Computed values

crystal  system  theory  remark  result
(001) face of silicon (2×1 structure, rest of the surface covered with H)  band of the antisymmetric Ge-H stretch of GeH3 bonded to Si (mixed with the antisymmetric Ge-H stretch of GeH3 bonded to Ge; 2 modes per cell) at the reacting site after the step Ge2H6(g) → GeH3* + GeH3* (at the two atoms of one dimer (bare Si and bare Ge)), cell area 2.4 nm²  r2SCAN+rVV10  the product may have lower forms  harmonic wavenumber (intensity-weighted mean) 2134 cm-1; anharmonic wavenumber (Morse estimate) 2056 cm-1; harmonic wavenumber with D in place of H 1521 cm-1
(101) surface of α-cristobalite SiO2 with 4.9 Q³ silanols/nm²  band of the Hf-O stretch of OH bonded to Hf (mixed with the motion of the slab's own bonds; the higher in wavenumber of 2 such; one mode per cell) at the reacting site after the step Hf-O-H* + SiH(NMe2)3 → Hf-O-SiH(NMe2)2* + HNMe2 (earlier: HfCl4 binds at O-H and loses Cl as HCl, then H2O replaces the grafted group's Cl with OH, releasing HCl (three times)), cell area 1.6 nm²  GGA-PBEsol  such values missed their lab check in r2SCAN+rVV10; the product may have lower forms; less sure, as it couples to atoms that were held  harmonic wavenumber 662 cm-1